Calculated properties

Compound & Space group & Case & Method & Remark & Result \\
\hline
CsK₄CuO₂Se & P4/mmm & - & r2SCAN & - & low-frequency dielectric constant 8.1 \\
LaNiGa & P4/nmm & - & HSE06 & doubtful: it includes the strain energy of another functional's geometry & ΔEf -0.48 eV/atom \\
K₂ZnCdSTe₂ & Cm & - & r2SCAN+D4 & doubtful: it includes the strain energy of another functional's geometry & ΔEf -0.97 eV/atom \\
RbKCaH4 & I4mm & +3.6% shear strain between [001] and [100] & RS-DDH & - & computed E_gap 5.89 eV \\